r2SCAN gives H_O (one H on an O site) in amorphous In-Ga-Zn oxide with In:Ga:Zn = 5:1:3 (defect charge +1, H bridging two In at 1.84 and 1.98 Å, H to nearest O 2.58 Å) (remark: a learned potential made the glass; this method's wavenumbers just missed their lab check) a highest hydrogen mode frequency, harmonic of 1546 1/cm and a net atomic charge of H from Bader analysis of -0.44 e.
r2SCAN gives an O atom (bonded to 3 Ga; 2.90 Å from the defect) at an O vacancy (charge 0; the missing O was bonded to 1 Ga and 2 Zn; nearest metals Ga at 1.5 Å, Zn at 1.7 Å, Zn at 1.9 Å, Ga at 2.7 Å and Ga at 2.7 Å) in amorphous InGaZnO₄ cooled from the melt at 270 K/ps (remark: such values missed their lab check; a learned potential made the glass; includes a lasting rearrangement of the glass) a ¹⁷O quadrupole coupling C_Q (eQV_zz/h) of 6.64 MHz and an EFG asymmetry parameter η of 0.46.
rev-vdW-DF2 predicts that a 5-layer stack of BN in Ab Ca Ab Ca Ab stacking (sites labeled bottom to top, uppercase for anions and lowercase for cations) (remark: not checked against measurements) has an Ev vs. top-surface vacuum level of -5.945 eV and an E_CBM − E_vac (top side) of -1.607 eV.
r2SCAN predicts that a vacancy of Mo next to a vacancy of S in 2H-MoS2 in P63/mmc (2H polytype, at the measured lattice, charge 0) has an atoms-in-molecules (AIM) charge of one sulfur atom 0.1 Å from the defect's center of -0.58 e, an average partial charge from Bader analysis of 2 molybdenum atoms 2.2 Å away from the defect center of 1.24 e, an average partial charge from Bader analysis of 4 sulfur atoms 3.1 Å away from the defect center of -0.55 e, an average partial charge from Bader analysis of 4 sulfur atoms 3.5 Å away from the defect center of -0.63 e, an average partial charge from Bader analysis of 4 sulfur atoms 4.0 Å away from the defect center of -0.62 e and an atoms-in-molecules (AIM) charge of one molybdenum atom 4.2 Å from the defect's center of 1.34 e.
PBEsol gives the [11̄0]-axis Σ11 (332) symmetric tilt CSL boundary with nitrogen solute atoms in body-centred cubic molybdenum (1.07 solute atoms/nm²) (remark: the same calculation in r2SCAN missed its lab check) an E_seg at the most stable site (reference: most stable site in bulk Mo, negative = bound) of -2.26 eV.
r²SCAN+rVV10 predicts that O-deficient, Yb-doped monoclinic Hf₀.₅Zr₀.₅O₂ (P21/c), 12.5% of cation sites holding Yb and 3.12% of O sites empty for charge neutrality (fully relaxed Hf₁₄Zr₁₄Yb₄O₆₂ supercell, one special quasi-random structure) has an ECN of O of 3.4 and an average bond length of O of 2.138 Å.
r²SCAN ΔSCF on r²SCAN+rVV10 geometries predicts that a surface Co atom (bonded to 9 Co, and to Cl of the adsorbate; level with the adsorbate-free surface's top heavy atom; one of 6 alike) beside reacted MoOCl4 (split into Cl2MoO (on Co) and 2 × Cl (on Co)) on bare Co(0001) (coverage 1.19 per nm²) (remark: its lab check passed, but had no case like this; other products may be lower; about the mean of a spin-split line) has a ΔBE(Co 2p3/2) vs. the substrate peak of -0.13 eV, a ΔBE_initial(Co 2p3/2) vs. substrate peak of -0.15 eV and a final-state term of ΔEB(Co 2p3/2) relative to the substrate peak of 0.02 eV.
HSE06-D3//r²SCAN+rVV10 gives SiCl4 adsorbed on bare GaN(10-10) (coverage 1.01 per nm², reacted: split into SiCl3 (on Ga and N) and Cl (on Ga), 1 Si-Cl bond opened) (remark: not checked against measurements; other products may be lower) an energy change on reactive adsorption of the gas-phase molecule (negative if exothermic) of -3.32 eV.
scalar-relativistic LDA gives the Rh–Sb pair (neutral atoms, isolated) (most stable electronic state found within the spin-unrestricted approach) (remark: unlike r2SCAN's) a difference between the numbers of majority- and minority-spin electrons at 0.45 Å of 0.00 and a difference between the numbers of majority- and minority-spin electrons at 0.6 Å of 2.
r²SCAN+rVV10//rev-vdW-DF2 predicts that the dissociation step *CCO → *CO + *C on the (111) facet of Rh (remark: not checked against measurements; the slab's lower magnetic state isn't used) has a reaction energy with each species adsorbed separately of -0.97 eV.
r²SCAN on HSE06 geometries gives interstitial Ru in monoclinic HfO2 in P21/c (charge +2, spin 1, about Ci symmetry, nucleus: Hf with 7 O at 2.02 to 2.29 Å, 4.73 Å from the atom with the most spin, mean of 2 alike) (remark: hardly checked against measurements for such a metal; the ground state is unsure; the isotropic part lacks core polarization) an isotropic hyperfine coupling constant of ¹⁷⁷Hf of 4.26 MHz and a ¹⁷⁷Hf anisotropic hyperfine parameter b (A∥ = a + 2b) of 0.56 MHz.
PBEsol predicts that tetragonal (P42/nmc) HfO2 with Ce on 12.5% of the cation sites (clamped to the polar phase's (001) plane at 0% biaxial strain, in its own lowest orientation, one quasi-random Hf28Ce4O64 cell) (remark: the same calculation in r2SCAN+rVV10 missed its lab check; the tetragonal cell is distorted, and is tetragonal only on average) has an orientationally averaged static dielectric constant, clamped cell of 38.9, a clamped out-of-plane static dielectric constant with the c axis lying in the film plane of 41.9, a smallest principal static relative permittivity, strain-clamped of 23.4, an intermediate principal static κ at fixed strain of 37.9 and a largest principal static dielectric constant at fixed strain of 55.3.
HSE06-D3//r²SCAN+rVV10 predicts that SiMe2Cl2 adsorbed on β-Si3N4(0001) with 6.0 NH2 and 6.0 NH per nm² (coverage 0.67 per nm², intact) (remark: not checked against measurements) has an adsorption energy, negative when adsorption is favourable of -0.53 eV.
DD-RSH-CAM gives an Al_Ti center in anatase titanium(IV) oxide (remark: the carriers may be the host's own; a charge may not be stable; this method missed its lab check) an ε(2+/3+) − Ev of 1.29 eV and an Ec − ε(2+/3+) of 3.37 eV.
PBE0-D3(BJ)//ωB97X-D3(BJ) gives the gas-phase dissociative ionization e⁻ + InMe(OiPr) → InMe⁺ + OiPr + 2 e⁻ (remark: not checked against measurements) an Eth (thermochemical, 0 K) of 9.16 eV.
ωB97M-V//r²SCAN+rVV10 predicts that the reaction O-H* + Hf(MeCp)2Me(OMe) → O-Hf(MeCp)Me(OMe)* + MeCpH (first ligand exchange) on α-cristobalite SiO₂(101) with single silanols (one OH per surface Si) at 4.9 per nm² (in-plane supercell area 1.63 nm²) (remark: not checked against measurements) has an E_ads of the unreacted molecule (negative = bound) of -1.25 eV, an energy of the separated products relative to the separated reactants of -0.58 eV, a reaction energy from separated reactants to separated products, best site found of -0.92 eV, a ΔE_rxn from the separated reactants to the adsorbed products, prior to desorption of -0.88 eV and a product desorption energy of 0.29 eV.
PBEsol (partly with r²SCAN force constants) + T-matrix and Boltzmann transport predicts that a K_In center in bixbyite diindium trioxide (In site with S₆ symmetry, charge state -2, free-carrier scattering neglected, defect concentration 1 × 10²⁰ cm⁻³) (remark: the same calculation in r2SCAN missed its lab check on dopants that give free carriers; rough, as an atom is too loosely held to be harmonic) has a κ_lat at 300 K with the defects modeled as pure mass disorder of 12.3 W m-1 K-1.
r²SCAN+rVV10 gives tetrakis(tert-butoxo)hafnium adsorbed on a full inhibitor layer of 3-hexyne (bound by hexyne → C6H9* + ½ H2; 3.2 per nm²) on bare Ru(0001) (1.57 nm² cell) (remark: not checked against measurements) an adsorption energy of the intact molecule, negative when bound of -1.02 eV.
B2GP-PLYP-D3(BJ)//ωB97X-D3(BJ) gives the reaction TeH(SiH₃)(g) → Te(SiH₃)(g) + H(g) (remark: not checked against measurements) a bond dissociation energy D_0 of 2.62 eV.
optB88-vdW//r²SCAN+rVV10 gives the reaction HfCp(NMe2)3 → Hf(C5H5)(NMe2)2* + NMe2* (HfCp(NMe2)3 = (cyclopentadienyl)tris(dimethylamido)hafnium) at a full inhibitor layer of pyridine (bound by pyridine → C5H4N* + ½ H2; 4.7 per nm²) on bare Cu(111) (1.48 nm² cell) (remark: not checked against measurements; a surface atom is drawn up, over an unknown barrier; from a constrained structure, not a true saddle) a transition-state energy relative to the separated reactants of 2.53 eV, a ΔE‡ (from the adsorbed state) of 3.35 eV and a shift of the transition-state energy by the inhibitor, inhibited less uninhibited surface, each at its best site of 2.92 eV.
r2SCAN predicts that N on O's site in amorphous In-Ga-Zn oxide (In:Ga:Zn = 3:1:1) (at an O site originally bonded to Zn at 2.00 Å, Zn at 2.06 Å, In at 2.12 Å, In at 2.21 Å) (remark: a learned potential made the glass; not checked against measurements, and a related check on crystals missed; a single hole may be bound too weakly; one site in one model) has an effective correlation energy U of 0.13 eV.
LAK on r²SCAN geometries gives an O atom (bonded to 3 In and 1 Zn; 3.80 Å from the defect) at interstitial H (charge -1; as H on metal; nearest metals Zn at 1.9 Å, In at 1.9 Å, In at 2.1 Å, In at 3.2 Å and In at 3.3 Å) in amorphous phase of In-Ga-Zn-O with 2:2:1 cation stoichiometry (remark: such values missed their lab check; a learned potential made the glass; usually not the lowest form at this charge) a ¹⁷O quadrupole coupling C_Q (eQV_zz/h) of -1.07 MHz.
r²SCAN+rVV10 predicts that ZrO₂ in the tetragonal P42/nmc structure with Ga replacing 3.12% of the cations and F replacing 1.56% of the anions (fully relaxed Zr₃₁GaO₆₃F supercell, one special quasi-random structure) has a mean Born effective charge on Ga atoms of 3.31 e, a mean Born effective charge on Zr atoms of 5.42 e, a mean Born effective charge on O atoms of -2.69 e and a mean Born effective charge on F atoms of -1.64 e.
LDA predicts that layered hexagonal (held flat) Al0.75Sc0.25N with Ti on 12.5% of the cation sites and compensating vacancies on 4.17% of the cation sites (stress-free, one quasi-random Al28Sc12Ti6N48 cell) (remark: the same calculation in HSE06 missed its lab check) has a calculated E_gap (counting any defect levels) of 1.2 eV.
RPBE gives Cr on Si's site in NiSi in Pnma (remark: not checked against measurements) a defect formation energy relative to the lowest-energy Cr site at the Ni-rich limit where a native defect becomes spontaneous of 0.00 eV, a defect formation energy relative to the lowest-energy Cr site at the Si-rich limit where a native defect becomes spontaneous of 3.29 eV and a formation energy above that of the most favorable Cr site, for chemical potentials at the middle of their allowed range of 1.42 eV.
DD-r²SCAN predicts that C on O's site next to interstitial H in HfZrO4 in Pc (an ordered alloy, in its lowest form at each charge) (remark: its two charges lie on unlike sites or axes; not checked against measurements) has an ε(3-/-) − Ev of 5.24 eV, a linear pressure coefficient of ε(-1/-3) − E_VBM of 14 meV/GPa and a pressure coefficient of EC − ε(-1/-3) of 0 meV/GPa.
r2SCAN predicts that Sb_Re at the (0001) I2 stacking fault in rhenium in P6₃/mmc, no. 194 (remark: not checked against measurements; the reference site may not be converged) has a segregation energy at the site closest to the fault plane (negative = bound) of 0.056 eV and an E_seg at the most stable site near the fault, negative for binding of -0.062 eV.
transition-state theory with Eckart tunneling on ωB97M-V//ωB97X-D3(BJ) predicts that the gas-phase reaction MoOCl4 + HOSiH2OSiH2OH → MoO(OSiH2OSiH2OH)Cl3 + HCl (second reactant: a molecular model of a pair of neighbouring silanols; surface modeled: silica) (remark: not checked against measurements; a proton relay through the neighboring OH wasn't searched, and can be far lower) has a log10 k_HPL at 100 °C (k in cm³/molecule/s) of -16.7, a log10 k_HPL at 200 °C (k in cm³/molecule/s) of -16.5, a log10 k_HPL at 300 °C (k in cm³/molecule/s) of -16.4 and a log10 k_HPL at 400 °C (k in cm³/molecule/s) of -16.3.
r²SCAN-D4//ωB97X-D3(BJ) predicts that the gas-phase ion-pair formation e⁻ + InCl2(NH2) → InCl2⁺ + NH2⁻ + e⁻ (remark: not checked against measurements) has an Eth (thermochemical, 0 K) of 10.39 eV.
PBE0-D3(BJ) gives the gas-phase reaction La(dmae)3 → La(dmae)2 + dmae (dmae: 2-dimethylaminoethoxo) a La-O bond distance to the departing ligand in the reactant complex of 2.248 Å, a La-N bond distance to the departing ligand in the reactant complex of 2.829 Å, a total bond order to the leaving ligand (Wiberg-Mayer analysis) of 0.98, a net Bader charge on the leaving group in the reactant of -0.73 e and an unrelaxed electronic dissociation energy of 537 kJ mol⁻¹.
r²SCAN+rVV10 predicts that Zr in place of Hf at the 180° domain wall on (100) in polar orthorhombic (Pca21) HfO2 (with the tetragonal pattern kept and the polar layers in register, charge 0, defect at (0, 0, 0) of the non-polar parent's cell, one defect per 51 Å² of wall) has a shortest zirconium bond at the most stable domain-wall position of 2.04 Å, an AIM charge of Zr (Bader partitioning) at its optimal site at the domain wall of 2.70 e, a shortest bond length of Zr in the energetically favoured domain of 2.03 Å and a QB(Zr), lower-energy domain of 2.69 e.
one-shot HSE06 on r²SCAN+rVV10 orbitals and geometries gives a (0001)-cut slab of B4 (wurtzite, P63mc) ZnO with 2 cationic layers and vacuum on both sides (bare, faces named by its polarization as cut) (remark: not checked against measurements; the film left that phase as it relaxed, and what it became depends on the search; the k-mesh can miss a band edge) an ionization energy (IE) of the surface toward which the polarization points of 6.43 eV, an ionisation energy I of the surface with negative bound charge of 6.45 eV, an electron affinity (positive polarization face) of 3.13 eV, a depth of the conduction band minimum below the vacuum level of the negative polar face of 3.14 eV and a calculated E_gap (counting any surface states) of 3.3 eV.